formula & system & method & remark & result \\
\hline
In-Ga-Zn oxide (amorphous, 2:3:1 metal atomic ratio) & In atom (bonded to 4 O; to 5 O without the defect; 3.79 Å from the defect) at an O vacancy holding one H (charge +1; as H on metal; the missing O was bonded to 1 In, 1 Ga and 2 Zn; nearest metals Zn at 1.9 Å, Zn at 2.0 Å, Ga at 2.1 Å, In at 2.4 Å and In at 3.3 Å) & LAK on r²SCAN geometries & such values missed their lab check, which had only other elements; a learned potential made the glass & quadrupole coupling C_Q of ¹¹⁵In 586 MHz \\
In₂O₃ in the amorphous state & In atom (bonded to 5 O; 3.91 Å from the defect) at interstitial H (charge -1; as H on metal; nearest metals In at 2.0 Å, In at 2.1 Å, In at 2.4 Å, In at 2.8 Å and In at 3.3 Å) & LAK on r²SCAN geometries & such values missed their lab check, which had only other elements; a learned potential made the glass; usually not the lowest form at this charge & quadrupole coupling C_Q of ¹¹⁵In -303 MHz \\
amorphous In-Ga-Zn oxide (In:Ga:Zn = 1:1:4) & In atom (bonded to 5 O at 2.06 to 2.24 Å), defect-free, quenched sample 5 & r²SCAN with semicore states & such values missed their lab check, which had only other elements; a learned potential made the glass & quadrupole coupling C_Q of ¹¹⁵In -208 MHz \\
amorphous In-Zn oxide (In:Zn = 1:1) & In atom (bonded to 6 O; 3.57 Å from the defect) at an O vacancy holding one H (charge -1; as H on metal; the missing O was bonded to 1 In and 2 Zn; nearest metals Zn at 1.7 Å, In at 1.9 Å, Zn at 2.0 Å, Zn at 3.1 Å and Zn at 3.4 Å) & HSE06 on r²SCAN geometries & such values missed their lab check, which had only other elements; a learned potential made the glass; it may ionize in a larger cell; metals trap two of the electrons, and in HSE06 such forms are almost never as stable as charge +1 & quadrupole coupling C_Q of ¹¹⁵In 66 MHz \\
amorphous In-Zn oxide (In:Zn = 5:1) & In atom (bonded to 5 O; 3.33 Å from the defect) at an O vacancy holding two H (charge +2; as one H on metal and a hydroxyl; the missing O was bonded to 3 In; nearest metals In at 1.9 Å, In at 2.2 Å, In at 2.7 Å, In at 3.1 Å and In at 3.3 Å) & r2SCAN meta-GGA & such values missed their lab check, which had only other elements; a learned potential made the glass & quadrupole coupling C_Q of ¹¹⁵In -144 MHz; field-gradient asymmetry η 0.54 \\
In-Ga-Zn oxide (amorphous, 3:1:1 metal atomic ratio) & In atom (bonded to 5 O; 3.61 Å from the defect) at an O vacancy with one H 3.9 Å away (charge +1; as H on metal; the missing O was bonded to 1 In and 3 Zn; the metals nearest to the vacant site are Zn at 2.0 Å, Zn at 2.1 Å, Zn at 2.4 Å, In at 2.5 Å and In at 3.0 Å) & LAK on r²SCAN geometries & such values missed their lab check, which had only other elements; a learned potential made the glass & quadrupole coupling C_Q of ¹¹⁵In 233 MHz \\
In-Ga-Zn oxide (amorphous, 1:4:1 metal atomic ratio) & In atom (bonded to 5 O and 1 H; to 6 O without the defect; 2.15 Å from the defect) at an O vacancy holding two H (charge 0; as two H on metals; the missing O was bonded to 3 Ga; nearest metals Ga at 2.1 Å, Ga at 2.3 Å, Ga at 2.9 Å, Zn at 3.0 Å and Ga at 3.2 Å) & LAK on r²SCAN geometries & such values missed their lab check, which had only other elements; a learned potential made the glass; includes a lasting rearrangement of the glass & quadrupole coupling C_Q of ¹¹⁵In -180 MHz \\
In-Ga-Zn oxide (amorphous, 10:1:1 metal atomic ratio) & In atom (bonded to 5 O; 3.57 Å from the defect) at an O vacancy (charge +2; the missing O was bonded to 2 In and 1 Zn; nearest metals In at 2.4 Å, Zn at 2.5 Å, In at 2.6 Å, In at 3.3 Å and In at 3.6 Å) & HSE06 on r²SCAN geometries & such values missed their lab check, which had only other elements; a learned potential made the glass; the structure isn't a minimum in HSE06; includes a lasting rearrangement of the glass & quadrupole coupling C_Q of ¹¹⁵In -261 MHz \\
amorphous indium gallium oxide with an atomic In:Ga ratio of 2:1 & In atom (bonded to 6 O; 3.82 Å from the defect) at an O vacancy holding two H (charge +2; as one H on metal and a hydroxyl; the missing O was bonded to 2 In and 2 Ga; nearest metals Ga at 1.8 Å, Ga at 1.9 Å, In at 2.7 Å, In at 3.2 Å and Ga at 3.5 Å) & HSE06 on r²SCAN geometries & such values missed their lab check, which had only other elements; a learned potential made the glass; includes a lasting rearrangement of the glass; the sign means little, as η is near 1 & quadrupole coupling C_Q of ¹¹⁵In -160 MHz \\
In-Ga-Zn oxide (amorphous, 5:1:6 metal atomic ratio) & In atom (bonded to 5 O; to 6 O without the defect; 2.65 Å from the defect) at an O vacancy (charge 0; the missing O was bonded to 1 In, 1 Ga and 2 Zn; nearest metals Ga at 1.4 Å, Zn at 1.6 Å, Zn at 1.7 Å, In at 2.7 Å and Zn at 3.3 Å) & LAK on r²SCAN geometries & such values missed their lab check, which had only other elements; a learned potential made the glass & quadrupole coupling C_Q of ¹¹⁵In 180 MHz \\
amorphous indium gallium oxide with an atomic In:Ga ratio of 3:1 & In atom (bonded to 6 O at 2.11 to 2.27 Å), quenched, defect-free, sample ID 5 & LAK on r²SCAN geometries & such values missed their lab check, which had only other elements; a learned potential made the glass & quadrupole coupling C_Q of ¹¹⁵In 150 MHz \\
In-Ga-Zn oxide (amorphous, 4:1:1 metal atomic ratio) & In atom (with a share of the trapped electrons; neighbours O at 2.18, 2.22, 2.24 and 2.45 Å; nearest metal Ga at 2.68 Å; 1.72 Å from the defect) at an O vacancy holding one H (charge -1; as H on metal; the missing O was bonded to 1 In and 2 Ga; nearest metals Ga at 1.6 Å, In at 1.7 Å, Ga at 2.1 Å, In at 3.5 Å and In at 3.6 Å) & r2SCAN meta-GGA & such values missed their lab check, which had only other elements; a learned potential made the glass; it may ionize in a larger cell; metals trap two of the electrons, and in HSE06 such forms are almost never as stable as charge +1 & quadrupole coupling C_Q of ¹¹⁵In -262 MHz; field-gradient asymmetry η 0.34 \\
In-Ga-Zn oxide (amorphous, 1:3:2 metal atomic ratio) & In atom (bonded to 5 O; 3.98 Å from the defect) at an O vacancy (charge +2; the missing O was bonded to 2 In and 1 Ga; nearest metals In at 2.2 Å, Ga at 2.8 Å, In at 3.0 Å, Zn at 3.2 Å and Ga at 3.3 Å) & HSE06 on r²SCAN geometries & such values missed their lab check, which had only other elements; a learned potential made the glass & quadrupole coupling C_Q of ¹¹⁵In 268 MHz \\
amorphous indium zinc oxide with an atomic In:Zn ratio of 1:5 & In atom (bonded to 5 O; 3.57 Å from the defect) at an O vacancy (charge +2; the missing O was bonded to 1 In and 3 Zn; nearest metals Zn at 2.0 Å, Zn at 2.2 Å, Zn at 2.5 Å, In at 2.6 Å and In at 3.3 Å) & r2SCAN meta-GGA & such values missed their lab check, which had only other elements; a learned potential made the glass & quadrupole coupling C_Q of ¹¹⁵In -226 MHz; field-gradient asymmetry η 0.39 \\
amorphous In-Zn oxide (In:Zn = 2:1) & In atom (bonded to 5 O at 2.06 to 2.21 Å), defect-free, quenched sample 3 & LAK on r²SCAN geometries & such values missed their lab check, which had only other elements; a learned potential made the glass; the sign means little, as η is near 1 & quadrupole coupling C_Q of ¹¹⁵In 102 MHz \\
In-Ga-Zn oxide (amorphous, 2:1:3 metal atomic ratio) & In atom (bonded to 5 O at 2.02 to 2.24 Å), quenched, defect-free, sample ID 7 & r²SCAN with semicore states & such values missed their lab check, which had only other elements; a learned potential made the glass; the sign means little, as η is near 1 & quadrupole coupling C_Q of ¹¹⁵In -251 MHz \\
In-Ga-Zn oxide (amorphous, 2:1:2 metal atomic ratio) & In atom (bonded to 5 O; to 6 O without the defect; 3.76 Å from the defect) at an O vacancy holding one H (charge +1; as H on metal; the missing O was bonded to 3 In and 1 Zn; nearest metals In at 1.8 Å, Zn at 2.0 Å, In at 2.2 Å, Ga at 3.5 Å and Zn at 3.7 Å) & HSE06 on r²SCAN geometries & such values missed their lab check, which had only other elements; a learned potential made the glass; includes a lasting rearrangement of the glass & quadrupole coupling C_Q of ¹¹⁵In -380 MHz \\
In-Ga-Zn oxide (amorphous, 3:2:1 metal atomic ratio) & In atom (bonded to 6 O at 2.09 to 2.57 Å), quenched, defect-free, sample ID 8 & LAK on r²SCAN geometries & such values missed their lab check, which had only other elements; a learned potential made the glass & quadrupole coupling C_Q of ¹¹⁵In -195 MHz \\
amorphous indium zinc oxide with an atomic In:Zn ratio of 1:2 & In atom (bonded to 5 O; 2.54 Å from the defect) at an O vacancy holding two H (charge +2; as one H on metal and a hydroxyl; the missing O was bonded to 1 In and 3 Zn; nearest metals Zn at 1.9 Å, Zn at 2.0 Å, In at 2.2 Å, Zn at 2.2 Å and Zn at 2.8 Å) & HSE06 on r²SCAN geometries & such values missed their lab check, which had only other elements; a learned potential made the glass & quadrupole coupling C_Q of ¹¹⁵In 221 MHz \\
In-Ga-Zn oxide (amorphous, 3:1:2 metal atomic ratio) & In atom (with a share of the trapped electrons; neighbours O at 2.16, 2.30, 2.44, 2.47 and 2.56 Å; nearest metal Zn at 2.69 Å; 1.86 Å from the defect) at an O vacancy holding one H (charge -1; as H on metal; the missing O was bonded to 1 In and 2 Zn; nearest metals Zn at 1.8 Å, In at 1.9 Å, Zn at 1.9 Å, In at 3.1 Å and Ga at 3.5 Å) & HSE06 on r²SCAN geometries & such values missed their lab check, which had only other elements; a learned potential made the glass; it may ionize in a larger cell; metals trap two of the electrons, and in HSE06 such forms are almost never as stable as charge +1 & quadrupole coupling C_Q of ¹¹⁵In -442 MHz; field-gradient asymmetry η 0.21 \\
amorphous indium gallium oxide with an atomic In:Ga ratio of 1:1 & In atom (with a share of the trapped electrons; neighbours O at 2.05, 2.23, 2.31 and 2.41 Å; nearest metal In at 2.70 Å; 3.71 Å from the defect) at interstitial H (charge -1; as a hydroxyl; nearest metals Ga at 2.3 Å, Ga at 2.6 Å, In at 2.6 Å, In at 2.9 Å and Ga at 3.1 Å) & HSE06 on r²SCAN geometries & such values missed their lab check, which had only other elements; a learned potential made the glass; metals trap two of the electrons, and in HSE06 such forms are almost never as stable as charge +1; includes a lasting rearrangement of the glass & quadrupole coupling C_Q of ¹¹⁵In -474 MHz; field-gradient asymmetry η 0.40 \\
amorphous InGaZnO₄ cooled from the melt at 3 K/ps & In atom (neighbours O at 2.11, 2.14, 2.18 and 2.27 Å; H at 1.76 Å; nearest metal Zn at 2.91 Å; 1.76 Å from the defect) at an O vacancy holding two H (charge 0; as two H on metals; the missing O was bonded to 2 In and 2 Zn; nearest metals In at 2.0 Å, Zn at 2.0 Å, Zn at 2.2 Å, In at 2.7 Å and Ga at 3.3 Å) & r2SCAN meta-GGA & such values missed their lab check, which had only other elements; a learned potential made the glass; the sign means little, as η is near 1 & quadrupole coupling C_Q of ¹¹⁵In 389 MHz; field-gradient asymmetry η 0.93 \\
In-Ga-Zn oxide (amorphous, 4:2:3 metal atomic ratio) & In atom (bonded to 6 O; to 5 O without the defect; 3.67 Å from the defect) at an O vacancy holding two H (charge 0; as two H on metals; the missing O was bonded to 1 In, 1 Ga and 2 Zn; nearest metals Ga at 1.6 Å, Zn at 1.9 Å, In at 2.5 Å, Zn at 2.7 Å and Zn at 3.4 Å) & LAK on r²SCAN geometries & such values missed their lab check, which had only other elements; a learned potential made the glass & quadrupole coupling C_Q of ¹¹⁵In 352 MHz \\
In-Ga-Zn oxide (amorphous, 2:1:1 metal atomic ratio) & In atom (bonded to 6 O; 3.90 Å from the defect) at two interstitial H from a split H2 (charge 0; as one H on metal and a hydroxyl; the metals nearest to either H are In at 1.7 Å, Zn at 2.5 Å, Ga at 2.6 Å, In at 2.6 Å and Ga at 3.0 Å) & HSE06 on r²SCAN geometries & such values missed their lab check, which had only other elements; a learned potential made the glass; the structure isn't a minimum in HSE06 & quadrupole coupling C_Q of ¹¹⁵In -121 MHz \\